Calculated properties

crystal	symmetry	functional	result
ScPdSb2	P4/nmm	PBEsol+SOC	density of states within about 0.4 eV of the Fermi level 0.586 states/eV per atom
MnTaO4	P2/c	vdW-DF-cx	density of states within about 0.4 eV of the Fermi level 0.265 states/eV per atom; spin polarisation near the Fermi level 97.74 %; largest spin moment on one atom 3.572 μB